Simulation summary

isolated ruthenium adatom on the (100) surface of copper subjected to 3% tensile biaxial strain
functional: transition-state theory on RPBE with r2SCAN+rVV10's prefactor
remark: not checked against measurements; the adatom is metastable, as it's lower once it enters or rearranges the surface; the prefactor is assumed, and may be tenfold off
single-path rate of place exchange between adatom and surface atom at 25 °C: 2.7e+06 s⁻¹
single-path rate of place exchange between adatom and surface atom at 100 °C: 4.6e+07 s⁻¹
single-path rate of place exchange between adatom and surface atom at 250 °C: 1.2e+09 s⁻¹
single-path rate of place exchange between adatom and surface atom at 400 °C: 7.1e+09 s⁻¹